Simulation summary

Calculations on an Os (0001) contact to ZrSe₃ monolayer with r2SCAN+rVV10 with HSE06 band edges (remark: the sheet didn't stay whole; this method failed a lab check: a barrier's change between two contacts, against spectra) yield an electron barrier of 0.121 eV and a hole barrier of 1.10 eV.
With r2SCAN+rVV10 with HSE06 band edges, we obtain for Fm-3m MgO(100) on P63/mmc SrAgP(10-10) a valence offset (film less substrate) of -3.43 eV and a conduction offset (film less substrate) of 2.32 eV.
With r2SCAN+rVV10, we obtain for MgGeP₂ (100) (I4̄2d) with a MoO₂ (100) (P4₂/mnm) overlayer (remark: this method failed a lab check: work of separation) a work of separation of 1.42 J/m².
Calculations on AlOF (Pnma) with r²SCAN yield a formation energy of -3.5 eV/atom.
With r²SCAN, we obtain for the (100) surface of Mg3Se2S (Cmc21) a surface energy of 0.5 J/m2.
Calculations on Immm CsS(101) on Pm-3m BaSnO3(110) with r2SCAN+rVV10 with HSE06 band edges yield a valence offset (film less substrate) of 1.39 eV and a conduction offset (film less substrate) of 1.51 eV.
Calculations on Ta₄GaC₃ (P6₃/mmc) with r²SCAN yield a strain at the best match to AlN(0001) that keeps its symmetry of 1.0 %, a smallest cell that fits AlN(0001) within 2% of 8 Å², a strain at the best simple match to AlN(0001) that keeps its symmetry of 1.0 % and a strain at the best simple match to AlN(0001) of 1.0 %.
Calculations on Cmcm La3TaO7(100) on I-4 Cu2ZnSnS4(001) with r2SCAN+rVV10 with HSE06 band edges yield a valence offset (film less substrate) of -1.80 eV and a conduction offset (film less substrate) of 1.80 eV.